Calculated properties

[HSE06 on r²SCAN geometries] SiC (F-43m), Ta on Si's site at the Si core of the Lomer edge dislocation, Burgers vector 1/2⟨110⟩, line along ⟨110⟩, glide plane (001), core structure: 5/7 ring, one defect per 12.3 Å of line (remark: the same calculation in r2SCAN missed its lab check in Si; the crystal between the cell's cores is strongly sheared): binding energy to the dislocation (positive if they attract, Fermi level 0.34 eV above the valence band) = 1.47 eV, binding energy to the dislocation (positive if they attract, Fermi level 2.18 eV above the valence band) = 1.47 eV
[rev-vdW-DF2] hydroxylated (101) face of α-cristobalite SiO2 with 4.9 OH nm⁻² present as single silanols, band of the Si-O stretch of OH bonded to Si (mixed with the bend of OH bonded to Si; motion of the slab's own bonds; the lower in wavenumber of 2 such; one mode per cell) at the reacting site after the step O-MoCl4* + N2H4 → O-MoCl3(NHNH2)* + HCl (earlier: MoCl5 binds at O-H and loses Cl as HCl), supercell cross-section 1.6 nm² (remark: the product may have lower forms): mean length of the stretching bonds = 1.632 Å
[rev-vdW-DF2] SiH3 adsorbed on Si-terminated NiSi2(111) precovered with 5.2 CH2CHCH2 per nm², 1.15 nm² cell (remark: this method missed its lab check on clean surfaces; the surface itself rearranges; the layer has a lower arrangement that the search missed; the search may have missed a lower arrangement of the layer): formation energy (against SiH4(g) and H2(g)) = -0.16 eV, change in adsorption energy from the clean surface (positive if weaker) = 0.49 eV
[HSE06 ΔSCF on r²SCAN geometries] monoclinic ZrO2 (P21/c), Ta on Zr's site next to interstitial H, charge 0, atom: Zr with 7 O at 2.05 to 2.31 Å and 1 H at 2.34 Å, 2.3 Å from the defect (remark: such values missed their lab check, which had only other elements): core-level Zr 3d binding-energy shift (relative to the perfect crystal) = 0.04 eV
[HSE06 on r²SCAN geometries] AlN (P63mc), S on N's site at the threading mixed (a+c) dislocation, Burgers vector 1/3⟨11-23⟩, line along [0001], glide plane (1-100), lowest core structure found, one defect per 10.0 Å of line (remark: the same calculation in r2SCAN missed its lab check in Si; the core shifts or is rebuilt, so it depends on the defects' spacing; may not be converged with the cell's size): binding energy to the dislocation (positive if they attract, Fermi level 1.35 eV above the valence band) = 2.18 eV, binding energy to the dislocation (positive if they attract, Fermi level 4.15 eV above the valence band) = 4.60 eV
[r2SCAN] hexagonal germanium(IV) oxide, (Si_Ge + Hf_Ge) complex, charge 0, C1 symmetry, local vibrational mode: the 4th highest of 9, mostly of atoms other than the defect's Si (remark: its lab check passed, but had no case like this; may lie within the host's longitudinal optical band): harmonic wavenumber = 999 cm-1
[r2SCAN] an extra Ag atom in amorphous HfSiO4, charge -1, mean over cells' lowest sites (remark: a learned potential made the glass): Bader charge of Ag = -0.18 e, net spin moment = 0.0 μB
[r²SCAN+rVV10] uncovered (110) face of molybdenum, surface Mo atom (bonded to H and 10 Mo; level with the adsorbate-free surface's top heavy atom; one of 2 alike) beside reacted SiH3Cl (split into SiH2 (on Mo), H (on Mo) and Cl (on Mo)), θ = 0.89 nm⁻² (remark: other products may be lower): bond length Mo-H = 1.91 Å, shortest bond length Mo-Mo = 2.65 Å, longest bond length Mo-Mo = 3.15 Å